Formula	Space group	Case	Method	Result
PtCr2O8	No. 12	absolute temperature 300 K	r2SCAN+rVV10	median phonon group velocity (heat-carrying modes, κ_max direction) 2.6 km s⁻¹; median relaxation time of heat-carrying phonons along the highest-κ direction 5.7 ps
tetragonal TlInTe2	-	absolute temperature 300 K	r2SCAN+rVV10	median vg (heat carriers, lowest-κ direction) 0.87 km s⁻¹; κ-weighted median phonon lifetime for transport along the least conductive direction 8.1 ps
Cu2CrS4	P-42m	at 300 K	r2SCAN+rVV10	median vg (heat carriers, lowest-κ direction) 1.5 km s⁻¹; κ-weighted median phonon lifetime for transport along the least conductive direction 28 ps
UNCl	No. 129	absolute temperature 300 K	r2SCAN	median vg (heat carriers, lowest-κ direction) 1.0 km s⁻¹; κ-weighted median phonon lifetime for transport along the least conductive direction 16 ps
Ca2GaGeN	No. 11	absolute temperature 300 K	r2SCAN	median phonon group velocity (heat-carrying modes, κ_max direction) 2.2 km s⁻¹; median relaxation time of heat-carrying phonons along the highest-κ direction 8.3 ps
KIn(CO3)2	No. 148	absolute temperature 300 K	r2SCAN	median vg (heat carriers, lowest-κ direction) 1.4 km s⁻¹; κ-weighted median phonon lifetime for transport along the least conductive direction 7.6 ps
Sb2AsSe2	C2/m	at 600 K	r2SCAN+rVV10	median vg (heat carriers, lowest-κ direction) 1.1 km s⁻¹; κ-weighted median phonon lifetime for transport along the least conductive direction 12 ps
ScP2S6	No. 146	absolute temperature 300 K	r2SCAN+rVV10	median phonon group velocity (heat-carrying modes, κ_max direction) 1.9 km s⁻¹; median relaxation time of heat-carrying phonons along the highest-κ direction 12 ps
NbO2	No. 2	absolute temperature 300 K	r2SCAN	median vg (heat carriers, lowest-κ direction) 2.0 km s⁻¹; κ-weighted median phonon lifetime for transport along the least conductive direction 9.7 ps
TiSe3	No. 11	absolute temperature 300 K	r2SCAN+rVV10	median vg (heat carriers, lowest-κ direction) 1.6 km s⁻¹; κ-weighted median phonon lifetime for transport along the least conductive direction 39 ps
LiLa2VO6	No. 2	absolute temperature 600 K	r2SCAN	median vg (heat carriers, lowest-κ direction) 2.0 km s⁻¹; κ-weighted median phonon lifetime for transport along the least conductive direction 4.7 ps
Ba2ScGaS5	No. 36	absolute temperature 600 K	r2SCAN+rVV10	median vg (heat carriers, lowest-κ direction) 1.7 km s⁻¹; κ-weighted median phonon lifetime for transport along the least conductive direction 11 ps
CsGdCdTe3	No. 63	absolute temperature 300 K	r2SCAN+rVV10	median phonon group velocity (heat-carrying modes, κ_max direction) 1.1 km s⁻¹; median relaxation time of heat-carrying phonons along the highest-κ direction 12 ps
GdMoN3	No. 15	absolute temperature 300 K	r2SCAN	median vg (heat carriers, lowest-κ direction) 1.8 km s⁻¹; κ-weighted median phonon lifetime for transport along the least conductive direction 13 ps
Mo9Se11	No. 176	absolute temperature 600 K	r2SCAN	median phonon group velocity (heat-carrying modes, κ_max direction) 1.8 km s⁻¹; median relaxation time of heat-carrying phonons along the highest-κ direction 13 ps
MnInHfS3	No. 63	absolute temperature 300 K	r2SCAN	median phonon group velocity (heat-carrying modes, κ_max direction) 1.5 km s⁻¹; median relaxation time of heat-carrying phonons along the highest-κ direction 1.6 ps
Ba2Cu3O5	No. 65	absolute temperature 600 K	r2SCAN	median vg (heat carriers, lowest-κ direction) 1.7 km s⁻¹; κ-weighted median phonon lifetime for transport along the least conductive direction 3.1 ps
AlSiAsSe	No. 156	absolute temperature 600 K	r2SCAN+rVV10	median phonon group velocity (heat-carrying modes, κ_max direction) 2.3 km s⁻¹; median relaxation time of heat-carrying phonons along the highest-κ direction 18 ps
V3As2O9	No. 100	absolute temperature 300 K	r2SCAN+U+rVV10	median vg (heat carriers, lowest-κ direction) 1.8 km s⁻¹; κ-weighted median phonon lifetime for transport along the least conductive direction 7.4 ps
MnRhTeO6	No. 163	absolute temperature 600 K	r2SCAN+U	median vg (heat carriers, lowest-κ direction) 1.9 km s⁻¹; κ-weighted median phonon lifetime for transport along the least conductive direction 6.1 ps
MnWO4	P2/c	at 300 K	r2SCAN+U	median vg (heat carriers, lowest-κ direction) 1.9 km s⁻¹; κ-weighted median phonon lifetime for transport along the least conductive direction 9.0 ps
ReO3F	No. 13	absolute temperature 300 K	r2SCAN+rVV10	median vg (heat carriers, lowest-κ direction) 0.93 km s⁻¹; κ-weighted median phonon lifetime for transport along the least conductive direction 11 ps
TeO2	No. 15	absolute temperature 300 K	r2SCAN+rVV10	median phonon group velocity (heat-carrying modes, κ_max direction) 2.3 km s⁻¹; median relaxation time of heat-carrying phonons along the highest-κ direction 13 ps
MgAl2S4	No. 166	absolute temperature 300 K	r2SCAN+rVV10	median phonon group velocity (heat-carrying modes, κ_max direction) 2.8 km s⁻¹; median relaxation time of heat-carrying phonons along the highest-κ direction 14 ps